[r2SCAN] CaH₂ [P4/nmm, No. 129]: formation energy = -0.64 eV/atom; vs experimental value: CaH2 (orthorhombic, Pnma): formation enthalpy = -181.5 kJ/mol, or -0.627 eV/atom
[r2SCAN] Rb2AlF5 [P4/mmm]: formation energy = -3.52 eV/atom